h-BN, Ru in an interstitial position (Ru_i); HSE (remark: a lower state may be missing; this method missed its lab check on levels); emission FWHM at 300 K for hole capture in charge state 0: 0.63 eV
methyl-functionalized amorphous SiO2 (model of SiOCH) with 2.8 Si-CH3/nm² and 1.4 OH/nm², Mo(CO)6 adsorbed, lateral cell area: 1.45 nm²; transition-state theory on HSE06-D3(BJ)//r²SCAN+rVV10 (remark: not checked against measurements; one patch of a glass that a learned potential made; the slab may have a lower form); Arrhenius activation energy of molecular desorption at 250 °C: 0.60 eV; log10 of the molecular desorption rate constant in s⁻¹ at 150 °C: 9.7; log10 of the molecular desorption rate constant in s⁻¹ at 250 °C: 11.1; log10 of the molecular desorption rate constant in s⁻¹ at 350 °C: 12.0; log10 of the molecular desorption rate constant in s⁻¹ at 450 °C: 12.7
clean RuAl(110) slab, F atom (bonded to Al of the surface; one of 2 alike) of reacted ClF3 (split into Cl (on Al and Ru), F (on Al and Ru) and 2 × F (on Al)), areal coverage of 1.00 per square nanometer; r²SCAN+rVV10 (remark: other products may be lower); F(adsorbate)-Al(surface) bond distance: 1.75 angstrom; height relative to the topmost heavy atom of the surface before adsorption: 1.5 angstrom
elementary step CO2* + * → CO* + O* on tetragonal WSi2(112) with Si termination; harmonic transition-state theory on optB88-vdW//rev-vdW-DF2 (remark: the same calculation in rev-vdW-DF2 missed its lab check on barriers; the surface itself rearranges); log10(k_rev/s⁻¹) at 300 °C, per site at unit coverages: 6.3
structurally distorted (100)-oriented cubic TaN with a bare surface, O atom (in C3H5O2; bonded to C, and to Ta of the surface; one of 2 alike) of reacted EtCOOH (split into C3H5O2 (on Ta) and H (on Ta)), areal coverage of 0.65 per square nanometer; r²SCAN on r²SCAN+rVV10 geometries (remark: the thin slab distorts; the surface is metastable, as it has a lower form; other products may be lower); Q_Bader of O (ground state): -1.24 e; Bader charge of O with the core hole (hole charge included): -0.75 e; adsorbate Bader electron gain in the core-hole state (overstates charge transfer): 0.59; range (max − min) of O 1s shifts over like atoms in the initial-state approximation: 0.07 eV
reactant complex for MoCl5 + Si(NH2)(OSiH3)3 → Mo(NHSi(OSiH3)3)Cl4 + HCl in the gas phase, doublet; second reactant: a molecular model of an amino group on oxide; surface modeled: silicon oxynitride; ωB97X-D3(BJ); entropy difference ΔS vs. free reactants (298 K, 1 bar): -217.2 J/(mol K); net Hirshfeld charge on the first reactant moiety: -0.07 e; spin density summed over the first reactant's atoms: 0.98
SiC (space group P63mc), Sc on Si's site at the double Shockley stacking fault (6,2) on (0001), 4H polytype, Zhdanov numbers counted towards the Si face, charge -1; r²SCAN (VASP) (remark: not checked against measurements; uncertain by about 0.01 eV from the potential step across the fault); energy change on moving the guest from a bulk cubic site on its lower-energy side of the polar fault to the site nearest the fault plane (negative if bound): 0.421 eV; energy change on moving the guest from a bulk cubic site on its lower-energy side of the polar fault to the lowest-energy site near the fault (negative if bound): 0.268 eV
amorphous oxide of Ga and Zn in the atomic ratio 1:1, Zn atom (bonded to 4 O; 2.44 Å from the defect) at interstitial H (charge +1; as a hydroxyl; nearest metals Zn at 2.3 Å, Zn at 2.4 Å, Zn at 2.5 Å, Zn at 2.8 Å and Zn at 3.2 Å); LAK on r²SCAN geometries (remark: such values missed their lab check; a learned potential made the glass); ⁶⁷Zn quadrupolar coupling constant C_Q: 27.8 MHz
vitreous ZrO2, reaction Zr-O + HCl → Zr-Cl + H-O of one molecule with one Zr-O bond, pre-reaction complex at one 2 Å bond chosen for a low-energy transition state, attacked Zr bonded to 6 O, leaving O bonded to 2 Zr, Zr–O–Zr angle 146°; r²SCAN+rVV10 (remark: a learned potential made the glass; other bonds change too); Zr–O distance (attacked atom to leaving atom): 2.08 angstrom; r(Zr_attacked–Cl_molecule): 3.39 angstrom; Cl(molecule)–H(transferred) distance: 1.30 angstrom; distance d(O–H) between the leaving and transferred atoms: 2.05 angstrom
antipolar Pbca phase of ZrO2 with 6.25% Si substitution on the cation sublattice, coherent with the (001) plane of the polar phase at +3% biaxial strain, in its own most stable orientation, one SQS supercell (Zr30Si2O64); GGA-PBEsol (remark: not checked against measurements); energy relative to the monoclinic film: 123.8 meV per formula unit
amorphous Si2N2O with 1.7 NH2, 3.4 OH and 3.4 NH per nm², reaction N-H* + Si3H8 → N-SiH2(SiH3)* + SiH4, 1.18 nm² cell; r²SCAN+rVV10 (remark: not checked against measurements; its edge-sharing tetrahedra may be unusually reactive; one patch of a glass that a learned potential made; the slab has a lower form); final-state energy with products adsorbed, relative to reactants at infinite separation: -0.72 eV; net reaction energy with reactants and products at infinite separation: -0.46 eV; gaseous product desorption energy: 0.27 eV
polar o-ZrO2 with 25% of the cations replaced by Ce, zero stress, single Zr24Ce8O64 SQS, single domain, axis 1 ∥ long axis, axis 3 ∥ P (fluorite reference); HSE (remark: not checked against measurements; the polar phase is strongly distorted); d31 piezoelectric coefficient: -1.1 pm/V; d32 piezoelectric coefficient: -2.1 pm/V; d15 piezoelectric coefficient: -1.9 pm/V; d24 piezoelectric coefficient: 10.3 pm/V
Hf0.5Zr0.5O2 in the polar orthorhombic Pca2_1 phase, (101) layer strained biaxially by -3%, random alloy modelled by a single Hf16Zr16O64 SQS, no domain walls, long axis as 1 and polarization direction as 3, fluorite taken as the nonpolar reference; GGA-PBEsol (remark: not checked against measurements); C11: 430 GPa; C22: 369 GPa; C33: 376 GPa; C23: 136 GPa; C13: 138 GPa; C12: 194 GPa
Al,Sc-codoped m-HfO2 (P21/c), 6.25% Al and 6.25% Sc per cation site, compensating V_O on 3.12% of O sites, zero pressure, one Hf28Al2Sc2O62 SQS; r²SCAN+rVV10; mean Al charge state from Bader partitioning, positive for electron loss: 2.59 e; mean Hf charge state from Bader partitioning, positive for electron loss: 2.71 e; mean Sc charge state from Bader partitioning, positive for electron loss: 2.13 e; mean O charge state from Bader partitioning, positive for electron loss: -1.38 e
Mo(CO)3 adsorbed on Si-terminated hexagonal MoSi2(10-11); RPBE//rev-vdW-DF2 (remark: the same calculation in rev-vdW-DF2 missed its lab check); formation energy referenced to solid Mo and gas-phase CH4, H2O and H2: 4.74 eV
a-Al2O3 with a surface OH coverage of 7.2 per nm², bis(tert-butylimido)bis(dimethylamido)molybdenum adsorbed on a full inhibitor layer of acetylacetone (enol) (bound by Hacac + OH* → C5H7O2* + H2O; 3.6 per nm²), less one molecule per cell,, lateral cell area: 1.11 nm²; transition-state theory on optB88-vdW//r²SCAN+rVV10 (remark: not checked against measurements; crowded by its periodic images; one patch of a glass that a learned potential made; the slab has a lower form; with estimated vibrations); Arrhenius activation energy of molecular desorption at 250 °C: 1.36 eV; log10 of the molecular desorption rate constant in s⁻¹ at 150 °C: 3.5; log10 of the molecular desorption rate constant in s⁻¹ at 250 °C: 6.7; log10 of the molecular desorption rate constant in s⁻¹ at 350 °C: 8.7